Simulation summary

When antiperovskite Ca3SnO [Pm-3m] is calculated with HSE, the calculated least direct gap is 0.38 eV, the density is 3.76 g/cm³ and the energy above competing phases is -50 meV/atom.
We ran r²SCAN on Na2ZrTeO6 [P2_1/c, #14] and found that its calculated band gap is 3.52 eV.